Simulation summary

* free-standing ZrO2 slab (parent phase: monoclinic P21/c, orientation: (-111), cation layers: 6), bare, doped with 2 Sm for Zr and 1 O vacancy per 44 Å² cell, dopants in the outermost cation layer: one-shot HSE06 on r2SCAN+rVV10 orbitals and geometries (remark: not checked against measurements) energy of solution of Sm from cubic bixbyite Sm2O3, releasing monoclinic ZrO2 -0.423 eV per Sm
* cubic indium(III) oxide, Mo_In–Al_In complex, charge +2, spin 1/2, on the In site with 6 O at a mean 2.18 Å and the In site with 6 O at a mean 2.19 Å, about C1 symmetry, nucleus: In with 6 O at 2.12 to 2.38 Å, 3.35 Å from the atom with the most spin: HSE06 hybrid DFT (remark: rough, as it's sensitive to the k-mesh; the isotropic part lacks core polarization) ¹¹⁵In isotropic hyperfine constant 36.3 MHz, ¹¹⁵In anisotropic HF coupling A_aniso (A∥ = A_iso + 2A_aniso) 0.51 MHz
* 4H-silicon carbide, F_i–Sc_Si complex, 4H polytype, charge +1, spin 1/2, on the quasi-cubic site of Si, about Cs symmetry, nucleus: F with 1 C at 1.45 Å and 1 Sc at 1.88 Å, part of the defect, 2.48 Å from the atom with the most spin: HSE06 hybrid DFT Voronoi spin population of the atom 0.018 electrons, integrated s spin density inside the atomic PAW sphere 0.001 electrons, Np↑ − Np↓ in the atom's PAW sphere 0.009 electrons
* pristine monoclinic HfO2(001), N atom (in C2H6N; bonded to 2 C, and to Hf of the surface) of reacted SiH(NMe2)3 (split into C4H13N2Si (on Hf and O) and C2H6N (on Hf)), coverage 0.95 per nm²: PBEsol ΔSCF on r2SCAN+rVV10 geometries (remark: its lab check passed, but had no case like this; the surface is metastable, as it has a lower form; other products may be lower) N 1s binding energy (referenced to the vacuum level of the adsorbate-free surface, calibrated to one measured line) 403.16 eV
* amorphous Ga-Zn-O with Ga:Zn = 2:1, Ga atom (bonded to 4 O; 3.70 Å from the defect) at interstitial H (charge -1; as a hydroxyl; nearest metals Ga at 2.4 Å, Zn at 2.5 Å, Zn at 3.1 Å, Ga at 3.1 Å and Zn at 3.2 Å): HSE06 on r2SCAN geometries (remark: such values missed their lab check; a learned potential made the glass; it may ionize in a larger cell; metals trap two of the electrons; the sign means little, as η is near 1) NQCC C_Q for Ga-71 -23.6 MHz
* Nb_1 on monolayer WS2: r2SCAN+rVV10 (remark: this method missed its lab check on barriers; the adatom is metastable, as it's lower once it enters or rearranges the surface) minimum activation energy for surface diffusion by hopping 0.579 eV
* reaction ZrCp2Cl2* + H* → ZrCpCl2* + CpH* on Si-terminated ZrSi2(021) (axes c < a < b): r2SCAN+rVV10//rev-vdW-DF2 (remark: this method puts whole depositions too far uphill) reaction energy with each species adsorbed separately -0.97 eV
* SiH2(NEt2)2 adsorbed on chlorinated rutile TiO2(110), with 2.6 terminal Cl and 2.6 bridging Cl per nm², coverage 0.44 per nm², reacted: its Si on 1 O, rearranged, and in the adsorbate 1 Si-H bond opened and 1 N-H bond formed: r2SCAN+rVV10 (remark: not checked against measurements; depends on the slab's thickness; other products may be lower) reactive adsorption energy relative to the gas-phase molecule (negative = exothermic) -3.03 eV
* calcium- and hafnium-codoped wurtzite AlN, with 8.33% and 8.33% of cation sites occupied, respectively, (0001) film at -1% biaxial strain, one quasi-random Al40Ca4Hf4N48 cell, lowest unconstrained path found for polarization reversal in 48 formula units: DFT (PBEsol) (remark: not checked against measurements) polarization switching barrier 72.5 meV per formula unit
* HCl attack on a ScCl2(H2O)-NHSc(OH)2(H2O) cluster representing ScN with Sc–N bond rupture in aqueous medium, 3 further explicit waters, etchant at 1 mol/L, its parts already together, a path on which the metal first binds the new group: PBE0-D3(BJ)/SMD//B3LYP-D4 (remark: this method missed its lab check; the metal has fewer neighbors than in many solids, so may react far more easily than its film; the metal may hold too few waters; ωB97M-V's barriers on metals are below measured ones; forms with a further bridge, which can be much lower, were left out) ΔG‡(25 °C, largest rise from reactants or any earlier minimum) 60.9 kJ/mol, log10(k_Eyring/s⁻¹) per bond at 25 °C with 1 mol/L pre-associated etchant 2.1
* beta-gallium(III) oxide, Mg_Ga–Al_Ga complex, charge -1, on the Ga site with 6 O at 1.94 to 2.08 Å, atom: Al with 6 O at 1.83 to 2.04 Å, part of the defect: HSE06 ΔSCF on r2SCAN geometries (remark: such values missed their lab check, which had only other elements) Al 2p core-level binding energy shift relative to substitutional Al on the Ga site in charge state 0 -0.53 eV
* polar orthorhombic (Pca21) HfO2 with N on 3.12% of the anion sites and H on 3.12% of the anion sites, stress-free, Hf32O60N2H2 cell, lowest unconstrained path found for polarization reversal in 32 formula units: DFT (PBEsol) (remark: not checked against measurements) polarization switching barrier 58.1 meV per formula unit